Calculated properties

When gaseous GaCl2(NHtBu)⁻ (doublet, anion of: (tert-butylamido)dichlorogallium) is calculated with ωB97X-D3(BJ), the highest Hirshfeld atomic spin density on any Cl atom is 0.11 and the Hirshfeld spin population on the tert-butylamido ligand is 0.11.
When SiF3CH3(a) → CH3(a) + SiF3(a) at the Si-terminated TaSi2(10-12) surface is calculated with harmonic transition-state theory on RPBE//rev-vdW-DF2, the log10(k1/s⁻¹), forward step, T = 200 °C is -11.4, the log10(k1/s⁻¹), forward step, T = 300 °C is -7.5, the log10(k1/s⁻¹), forward step, T = 400 °C is -4.7, the base-10 logarithm of the per-site reverse rate constant in s⁻¹ at 300 °C and unit coverages is -5.3 and the common logarithm of the reaction probability per molecule striking the surface from the gas at 300 °C is -24.0.
When the etch step (*Ge)(*Si)(*SiF)SiF + HF(g) → (*Si)(*SiF)SiF2 + *GeH (HF breaking the Si-Ge back bond; Ge in place of one of the site's Si neighbours) on Si(100)-(2×1), with one F on each dimer atom (1.18 nm² cell) is calculated with HSE06-D3(BJ)//r²SCAN+rVV10 (remark: not checked against measurements), the pre-reaction adsorption energy (negative = favorable) is -0.30 eV and the ΔE_rxn from isolated reactants to product is -0.41 eV.
When Cr substituting for Si in alpha-quartz silicon(IV) oxide (charge -2, spin 2, about C2 symmetry, nucleus: O with 2 Si at 1.60 to 1.61 Å, 3.57 Å from the atom with the most spin, mean of 4 alike) is calculated with r²SCAN on HSE06 geometries, the CQ(¹⁷O) is -5.38 MHz and the N↑ − N↓ in the atom's Voronoi cell is 0.007 electrons.
When the gas-phase dissociation PH2(tBu)⁺ → PH(tBu) + H⁺ is calculated with ωB97M-V//ωB97X-D3(BJ) (remark: not checked against measurements), the ΔE_diss(0 K) is 8.34 eV.
We ran ωB97M-V//r²SCAN+rVV10 on the reaction SiCl3CH3(g) → SiCl2CH3* + Cl* (dissociative adsorption) at two neighbouring top atoms (bare Si and bare Si) on otherwise H-covered 4H-SiC(0001) (0.98 nm² cell) (remark: r2SCAN+rVV10 missed its lab check on barriers; a spin crossing wasn't calculated; a structure isn't fully relaxed) and found that its transition-state energy relative to the adsorbed state is -0.24 eV and its overall activation energy, largest rise from any state to a later one is 0.00 eV.
We ran rev-vdW-DF2 on TaBr3 surface species on an Al3Ta(110) slab with aluminum termination and found that its shortest Ta_ads–Ta_surf distance is 2.66 angstrom, its shortest Ta–Al bond length between adsorbate and surface is 2.75 angstrom, its shortest Br–Al bond length between adsorbate and surface is 2.51 angstrom and its length of the longest Ta-Br bond within the adsorbed species is 2.78 angstrom.
We ran HSE06 on r²SCAN geometries on an O atom (bonded to 2 In and 1 Ga; 2.26 Å from the defect) at an O vacancy holding two H (charge +2; as one H on metal and a hydroxyl; the missing O was bonded to 1 In, 1 Ga and 2 Zn; nearest metals Ga at 1.8 Å, In at 2.1 Å, Zn at 2.4 Å, Zn at 2.5 Å and In at 3.5 Å) in amorphous InGaZnO4 (cooled at 270 K/ps) (remark: such values missed their lab check; a learned potential made the glass) and found that its ¹⁷O quadrupolar coupling constant C_Q is 4.68 MHz.
We ran RPBE//rev-vdW-DF2 on the reaction Ru(cyclo[CH2CHCHCHCHCH])(C6H6)* → Ru(C6H6)* + cyclo[CH2CHCHCHCHCH]* on Ru/Si-terminated CsCl-type RuSi(110) (remark: this method puts whole depositions too far uphill) and found that its ΔEr (each adsorbed species calculated separately) is -1.90 eV.
When an isolated slab with 6 metal-atom layers built from bulk ferroelectric Pca21 ZrO2 in the (100) orientation (polar axis [001], bare (1×2) slab, 2 Gd on Zr sites and 1 oxygen vacancy per 51 Å², dopants in the 2nd cation layer) is calculated with one-shot HSE06 on r²SCAN+rVV10 orbitals and geometries (remark: not checked against measurements; the doped film is only metastable; the k-mesh can miss a band edge; 4f levels left out), the E_vac − E_VBM at the surface closest to the dopants is 7.94 eV, the ionization energy at the surface far from the dopants is 8.34 eV, the depth of the conduction band minimum below the vacuum level of the face near the dopants is 2.95 eV, the E_vac − E_CBM at the far surface is 3.35 eV and the calculated band-gap energy (counting any surface states) is 5.0 eV.
We ran rev-vdW-DF2 on CH3N(CH3)CH2CHN(CH3)CH3 on Al/Ni-terminated NiAl(110) (remark: this method missed its lab check) and found that its energy of formation from CH4(g), NH3(g) and H2(g) is 4.85 eV.
When tetragonal (P42/nmc) HfO2 with La on 6.25% of the cation sites, compensating vacancies on 1.56% of the O sites and uncompensated vacancies on 1.56% of the O sites (stress-free, one quasi-random Hf30La2O62 cell) is calculated with r²SCAN+rVV10 (remark: the tetragonal cell is distorted, and is tetragonal only on average), the Bader charge of La (average) is 2.15 e, the Bader charge of Hf (average) is 2.69 e and the Bader charge of O (average) is -1.37 e.
When the reaction Rh(CH2CHCH2)3(g) + 9/2 N2H4(g) → Rh(s) + 9 HCN(g) + 12 H2(g) is calculated with ωB97M-V with measured sublimation enthalpies (remark: this method missed its lab check), the heat of reaction at 298 K (ΔH) is 6.10 eV.
We ran HSE06 on r²SCAN geometries on an O atom (bonded to 2 In and 1 Ga; 2.54 Å from the defect) at interstitial H (charge -1; as H on metal; nearest metals In at 1.8 Å, In at 2.0 Å, Ga at 2.8 Å, In at 3.0 Å and In at 3.6 Å) in amorphous oxide of In and Ga in the atomic ratio 1:2 (remark: such values missed their lab check; a learned potential made the glass; usually not the lowest form at this charge; includes a lasting rearrangement of the glass) and found that its ¹⁷O quadrupolar coupling constant C_Q is -3.69 MHz.
We ran r²SCAN on a vacancy of O in wurtzite ZnO (space group P63mc) (charge +2) (remark: such values missed their lab check) and found that its average initial-state O 1s core-level shift (CLS, binding-energy scale) from pristine bulk for 3 atoms in the shell 3.2 Å from the defect center, lower in value of the shell's 2 environments is 0.96 eV, its initial-state O 1s core-level binding energy shift relative to the pristine crystal, averaged over 5 atoms at 3.2 Å from the defect center (higher value of 2 inequivalent site types at that distance) is 1.02 eV and its initial-state O 1s BE shift vs. the perfect crystal (avg. of 3 atoms, 3.3 Å from defect center) is 1.00 eV.
We ran ωB97M-V/SMD//B3LYP-D4 on Ta–N bond cleavage in TaO(OH)2-NHTaO(OH)2 (a cluster model of an oxidized tantalum nitride surface) by HF in aqueous solution (explicit solvation by 3 further H2O, 1 mol dm⁻³ etchant, mechanism in which the metal first coordinates the new ligand) (remark: this method missed its lab check; B3LYP-D4 and ωB97M-V disagree, so the saddle may be misplaced; a lower path may exist; the metal has fewer neighbors than in many solids, so may react far more easily than its film; the metal may hold too few waters; ωB97M-V's barriers on metals are below measured ones; forms with a further bridge, which can be much lower, were left out) and found that its maximum Gibbs energy rise from the reactants or any minimum to a later transition state at 25 °C is 146.5 kJ mol⁻¹ and its per-bond log10 TST rate (rate in s⁻¹) for 1 M etchant at T = 25 °C is -12.9.